Calculated properties

| formula | system | theory | remark | result |
|---|---|---|---|---|
| bare ruthenium(0001) | reaction [C2H5O]* + Ru(dmbd)(CO)3 → [C2H5O]Ru(dmbd)(CO)2* + CO (Ru(dmbd)(CO)3 = tricarbonyl(2,3-dimethylbutadiene)ruthenium) at a full inhibitor layer of ethanol (bound by EtOH → C2H5O* + ½ H2; 5.7 per nm²), 1.57 nm² cell | rev-vdW-DF2//r2SCAN+rVV10 | not checked against measurements; a spectator ligand has slipped on or left its metal; an unconfirmed saddle | transition-state energy relative to the separated reactants 1.98 eV; activation energy from the adsorbed state 2.36 eV |
| a-SiO2 (4.1 OH/nm²) | reaction O-[C3H9Si]* + AlCl3 → O-AlCl2* + [C3H9Si]Cl at a full inhibitor layer of (dimethylamino)trimethylsilane (bound by SiMe3(NMe2) + H* → SiC3H9* + C2H7N; 2.8 per nm²), 1.45 nm² cell | ωB97M-V//r2SCAN+rVV10 | not checked against measurements; one patch of a glass that a learned potential made; the slab has a lower form | transition-state energy relative to the separated reactants 0.12 eV; activation energy from the adsorbed state 0.98 eV; ΔE_r for forming the adsorbed products from the non-interacting reactants -0.52 eV; reaction energy to the fully separated products, referenced to the separated reactants -0.12 eV |